DFT results

BEEF-vdW predicts that a 2D form of Ag2RhCl6 (silver rhodium chloride) (space group No. 148) (1L) (remark: doubtful: it includes the strain energy of another functional's geometry) has a formation energy of -0.55 eV per atom.

DFT (PBEsol) gives La2YAlO6 (space group P21/c) a formation energy of -3.46 eV per atom.

vdW-DF-cx gives intermetallic ScTiNi (space group No. 62) (remark: doubtful: it includes the strain energy of another functional's geometry) a formation energy of -0.36 eV per atom.

PET-OMat-S (machine-learned potential) predicts that intermetallic V4MoMn5 (space group No. 123) has a formation energy of -0.23 eV per atom.

DFT (LDA) predicts that Hf2TaSe6 (space group C2/m) (remark: doubtful: it includes the strain energy of another functional's geometry) has a formation energy of -1.11 eV per atom.

hybrid DFT (HSE06) predicts that intermetallic Ca3Co4Ga2 (space group No. 12) (remark: doubtful: it includes the strain energy of another functional's geometry) has a formation energy of -0.17 eV per atom.

hybrid DFT (HSE06) predicts that Au2AsPO8 (space group No. 81) has a formation energy of -0.98 eV per atom.

DFT (PBEsol) predicts that Cu2Au2InSb (copper gold indium antimonide) (space group No. 44) has a formation energy of -0.01 eV per atom.